First-principles data

polar orthorhombic (Pca21) HfO2, (011) film at +3% biaxial strain, uniform polarization reversal with oxygen crossing the cation planes, through Pbcm / r2SCAN+rVV10 (remark: this method missed its lab check; real films switch at far lower fields) / forward intrinsic coercive field (maximum-slope estimate from the switching path): 15.7 MV/cm / Ec,int from the path's maximum slope, backward direction: 15.7 MV/cm